r²SCAN predicts that AlGe<sub>3</sub>V<sub>8</sub>O<sub>16</sub> (space group P-4m2) has a mass per unit volume of 5.16 g cm⁻³, an energy relative to competing phases of 135 meV/atom, a cohesive energy of 5.81 eV per atom and a DOS at E<sub>F</sub> of 0.22 per eV per atom.